Within r2SCAN+rVV10, NbPtSe₄ (space group Cm, monoclinic) is found to have a reflectance at a wavelength of 450 nm of 40 %, a reflectance at a wavelength of 550 nm of 36 %, a reflectance at a wavelength of 633 nm of 38 % and a reflectance at a wavelength of 650 nm of 37 %.